Simulation summary

According to r2SCAN+rVV10 with independent particles and HSE06's gap, ScGa₂Cl₄F [P4/mmm, #123] has an ε∞ (IPA) of 4.06, an Abbe number of 16.3, a polarization anisotropy of the absorption onset of 0.75 eV and an α(589 nm) of 0.00 per μm.